Crystal & Functional & Shortest distance across [Å] & Interface dipole [eV] \\
\hline
P63/mmc Hf3Al3C5(0001) on Pnma SrZnO2(100), fit 2 & r²SCAN+rVV10 & 1.70 & 0.343 \\
tetragonal Mn$_2$Au(110)/rhombohedral RbSmSe$_2$(10$\bar{1}$4) & r²SCAN+rVV10 & 2.75 & 1.67 \\